Simulation summary

r2SCAN gives Ag5VS4F2 in Amm2 a dE_g/dP of -22.6 meV/GPa, a calculated volumetric deformation potential of the energy gap of 1.30 eV, a calculated hydrostatic deformation potential of the lowest direct gap (dE/d ln V) of -0.40 eV and a bulk modulus (K) of 57.7 GPa. r2SCAN+rVV10 predicts that Ta4BTe8 in Pbam has a Ta 5d partial density of states at the Fermi level per eV per Ta atom of 0.45, a B 2p partial density of states at the Fermi level per eV per B atom of 0.017, a Te 5s partial density of states at the Fermi level per eV per Te atom of 0.008 and a Te 5p partial density of states at the Fermi level per eV per Te atom of 0.15. r2SCAN+rVV10 predicts that BaAu4Sb4 in P42/n has a Fermi-level density of states g(EF) in the presence of SOC of 0.29 per eV per atom. r2SCAN gives Fe15Ni in Pm-3m a net spin moment of 2.5 μ_B/atom. r2SCAN+U+rVV10 predicts that (NH4)2VOF4 in Pna21 has a ΔEf of -1.5 eV atom⁻¹. r2SCAN with spin–orbit coupling gives CaHAsO4 in P2/c a spin-splitting energy ΔE (VB) of 0.00 meV, a VB spin-splitting coefficient α of 0.00 eV Å, a spin splitting of the conduction band of 0.00 meV and a conduction-band spin-splitting coefficient α of 0.00 eV Å. r2SCAN predicts that Ti2TaPd3 in Cmmm has a density of states at the Fermi energy of 0.78 per eV per atom. r2SCAN predicts that Ca2CrPt4Ge3 in P-4m2 has a theoretical density of 10.1 g/cm³. r2SCAN+rVV10 gives BaCa5Te6 in C2/m a bulk elastic modulus of 40 GPa. r2SCAN+rVV10 predicts that Rb3La2PuTe6 in C2/m has an abs(m_spin) on Pu (SOC) of 4.80 μ_B and a net spin magnetic moment including spin–orbit interaction of 4.87 μB per formula unit. r2SCAN shifted to the HSE06 gap predicts that RbZn4As3 in R-3m has a calculated absorption onset relative to the band gap of 0.80 eV, an optical absorption edge at 10 μm⁻¹ (direct transitions only) of 1.87 eV, an α_dir(589 nm) of 27 per μm and a maximum theoretical PV efficiency for a 0.5-micrometer-thick absorber (direct absorption only) of 13.4 %. r2SCAN+U predicts that MgNi2O3 in Immm has a dE_g/dP of 6.2 meV/GPa, a calculated volumetric deformation potential of the energy gap of -1.22 eV, a calculated hydrostatic deformation potential of the lowest direct gap (dE/d ln V) of -1.52 eV, a volume dependence of the magnetic moment, ∂ln m/∂ln V of 0.09 and a bulk modulus (K) of 196 GPa. r2SCAN gives Zr4ZnSb in P4/mcc a Fermi-level density of states g(EF) in the presence of SOC of 0.84 per eV per atom. r2SCAN predicts that LaCo4 in I4/mmm has an interband contribution to ε2 at 0.5 eV of 91, an interband contribution to ε2 at 0.75 eV of 73, an interband contribution to ε2 at 1 eV of 48, an interband contribution to ε2 at 1.25 eV of 36, an interband contribution to ε2 at 1.5 eV of 25 and an interband contribution to ε2 at 2 eV of 19. r2SCAN gives Ag3Pd3Se8 in R-3m an interband contribution to ε2 at 0.5 eV of 33, an interband contribution to ε2 at 0.75 eV of 25, an interband contribution to ε2 at 1 eV of 23, an interband contribution to ε2 at 1.25 eV of 18, an interband contribution to ε2 at 1.5 eV of 18 and an interband contribution to ε2 at 2 eV of 17. r2SCAN gives Ba2Cu3AgAs4 in P-4m2 a lightness in the CIE L*a*b* color space of 61, a color coordinate a* of 1, a color parameter b* of -10 and a chroma in the CIE L*a*b* colour space of 10. r2SCAN+U gives MnRhIrO6 in P-31c a Fermi-level density of states g(EF) in the presence of SOC of 0.37 per eV per atom. r2SCAN+rVV10 predicts that RbLiTiSe3 in C2/c has a rubidium electric field gradient (Vzz) of 2.74 ×10²¹ V/m², a Rb-site field-gradient asymmetry parameter of 0.63, an abs(CQ) for Rb of 8.84 MHz, a highest Rb NQR frequency of 4.71 MHz, a lithium electric field gradient (Vzz) of -0.044 ×10²¹ V/m² and a Li-site field-gradient asymmetry parameter of 0.88. r2SCAN with spin–orbit coupling predicts that Mn3Pd2Au3 in P-62m has a magnetocrystalline anisotropy constant of 0.98 MJ/m³ and a magnetic anisotropy energy (MAE) of 0.26 meV per magnetic atom. r2SCAN+rVV10 predicts that Na3Pb2PaSe6 in C2/m has a Pb 6s PDOS per atom integrated over occupied states of 1.9, a mean energy of the filled lead 6s states measured from the valence band edge of -6.67 eV, a Pb 6p PDOS per atom integrated over occupied states of 1.6, a Pa 6d PDOS per atom integrated over occupied states of 2.8, a Pa 5f PDOS per atom integrated over occupied states of 1.7 and a mean energy of the filled protactinium 5f states measured from the valence band edge of -1.17 eV. r2SCAN predicts that VWFe in P4/nmm has a vanadium electric field gradient (Vzz) of 0.55 ×10²¹ V/m², a V-site field-gradient asymmetry parameter of 0.00, an abs(CQ) for V of 0.693 MHz, a highest V NQR frequency of 0.149 MHz, a tungsten electric field gradient (Vzz) of 2.81 ×10²¹ V/m² and a W-site field-gradient asymmetry parameter of 0.00. r2SCAN predicts that Sc2AuGe2 in P4/mbm has a lightness in the CIE L*a*b* color space of 75, a color coordinate a* of 2, a color parameter b* of -1 and a chroma in the CIE L*a*b* colour space of 2. r2SCAN+rVV10 gives ordered Cs1.5Rb0.5MoS4 in P-3m1 a ΔEf of -1.1 eV atom⁻¹. r2SCAN gives Ti5Ir6Zn in Immm a zinc electric field gradient (Vzz) of -0.70 ×10²¹ V/m², a Zn-site field-gradient asymmetry parameter of 0.46, an abs(CQ) for Zn of 2.06 MHz and a highest Zn NQR frequency of 0.594 MHz.